Simulation summary

hybrid DFT (HSE06) run on triclinic In₅SnSb₃Te [P1] finished: theoretical E_g = 0.23 eV
TM run on tetragonal Zr₂AgCu [P4mm] (remark: doubtful: the cell isn't fully relaxed) finished: formation energy = -0.10 eV atom⁻¹
hybrid DFT (HSE06) run on cubic Sc₂RhZn [Fm-3m] finished: formation energy = -0.78 eV atom⁻¹
DFT (PBEsol) run on tetragonal PdCuBiO [P4/nmm] finished: formation energy = -0.27 eV atom⁻¹